DFT results

According to MACE-MPA-0 (machine-learned potential), MnRuP₄ (manganese ruthenium phosphide) (P2/m) has a formation energy from the elements of -0.54 eV/atom.
According to PET-MAD-S 1.6 (machine-learned potential), ordered ZnGa₂Se₂.₅S₁.₅ (Pm) (remark: doubtful: it includes the strain energy of another functional's geometry) has a formation energy from the elements of -0.68 eV/atom.
According to BEEF-vdW, K₄Ag₂SbBi (Amm2) has a formation energy from the elements of -0.39 eV/atom.
According to rMS-RPBEl, Hf₄NiSi (hafnium nickel silicide) (P4/mcc) (remark: doubtful: it includes the strain energy of another functional's geometry) has a formation energy from the elements of -0.51 eV/atom.
At the optB88-vdW level, HfV₆Sn₆ intermetallic (P6/mmm) (remark: doubtful: it includes the strain energy of another functional's geometry) shows a formation energy from the elements of 0.02 eV/atom.
According to DFT-HSE06, Zn₂Ge₃O₈ (C2/m) has a formation energy from the elements of -1.64 eV/atom.
According to DFT-r2SCAN, Pb₄CdS₅ (lead cadmium sulfide) (I4) has a formation energy from the elements of -0.69 eV/atom.
At the r²SCAN+SOC level, Pt2GeSi (Pmc21) shows a formation energy from the elements of -0.54 eV/atom.
According to DFT (LDA), ordered PbS₀.₂Se₀.₄Te₀.₄ (I4mm) (remark: doubtful: it includes the strain energy of another functional's geometry) has a formation energy from the elements of -0.43 eV/atom.
According to r²SCAN+SOC, TaSiC₂ (Cm) (remark: doubtful: it includes the strain energy of another functional's geometry) has a formation energy from the elements of -0.06 eV/atom.
According to DFT-HSE06, BaSr₂Cu intermetallic (R3̄m) (remark: doubtful: it includes the strain energy of another functional's geometry) has a formation energy from the elements of 0.05 eV/atom.
According to DFT (LDA), K₂LiAgTiS₄ (P1) has a formation energy from the elements of -1.16 eV/atom.
At the DFT-HSE06 level, ZrNiSi₂ (zirconium nickel silicide) (Cmcm) (remark: doubtful: it includes the strain energy of another functional's geometry) shows a formation energy from the elements of -0.82 eV/atom.
At the SG4 level, La₈CuSn₂ intermetallic (P1̄) (remark: doubtful: it includes the strain energy of another functional's geometry) shows a formation energy from the elements of -0.37 eV/atom.
According to MACE-MPA-0 (machine-learned potential), Ca4Ag2ZnGa (R-3m) has a formation energy from the elements of -0.33 eV/atom.
According to PET-OMAD-S (machine-learned potential), TiNb3Ga2 (Cmmm) has a formation energy from the elements of -0.26 eV/atom.
According to r²SCAN+D3(BJ), ZrPt₂S₂Se₄ (Cm) has a formation energy from the elements of -0.84 eV/atom.
According to PET-MAD-S 1.6 (machine-learned potential), Pb₂Ge₅Se₅Te₂ (Imm2) has a formation energy from the elements of -0.22 eV/atom.
At the DFT (LDA) level, TaNbVW (F-43m) (remark: doubtful: it includes the strain energy of another functional's geometry) shows a formation energy from the elements of 0.01 eV/atom.
At the MS1 level, ordered GeS₀.₃₇₅Se₀.₃₇₅Te₀.₂₅ (Cm) (remark: doubtful: it includes the strain energy of another functional's geometry) shows a formation energy from the elements of -0.11 eV/atom.
According to r²SCAN+rVV10, Y₄CoPd intermetallic (C2/c) has a formation energy from the elements of -0.30 eV/atom.
At the PET-OMat-S (machine-learned potential) level, V₅Mn₆Ge (vanadium manganese germanide) (Cmmm) shows a formation energy from the elements of -0.31 eV/atom.
According to MS-B86bl, ordered Ta₀.₂₅Nb₀.₇₅Pd₂ (Immm) (remark: doubtful: it includes the strain energy of another functional's geometry) has a formation energy from the elements of -0.45 eV/atom.
According to PET-OMAD-S (machine-learned potential), RbPbTlBr₆ (rubidium lead thallium bromide) (P312) has a formation energy from the elements of -1.02 eV/atom.
At the DFT-HSE06 level, NiAu8 (I4/mmm) (remark: doubtful: it includes the strain energy of another functional's geometry) shows a formation energy from the elements of 0.06 eV/atom.
At the DFT-HSE06 level, La₄AsPTe₂ (Pmm2) shows a formation energy from the elements of -1.87 eV/atom.
According to SevenNet-0 (machine-learned potential), Ag₂H₂F₅ (Immm) has a formation energy from the elements of -1.29 eV/atom.
At the r²SCAN+D3(BJ) level, In3GaSb4Se4Te8 (Pm) shows a formation energy from the elements of -0.29 eV/atom.
At the PET-OMat-S (machine-learned potential) level, LuPdAu₃ intermetallic (Cm) shows a formation energy from the elements of -0.67 eV/atom.
According to DFT-r2SCAN, hexagonal YGaO₃ (P6₃cm) has a formation energy from the elements of -3.00 eV/atom.
At the DFT-HSE06 level, BaTl₂Mo₂O₈ (barium thallium molybdenum oxide) (R3̄m) shows a formation energy from the elements of -2.04 eV/atom.
At the DFT-PBEsol level, BaSrCo4P8 (P4/mmm) shows a formation energy from the elements of -0.74 eV/atom.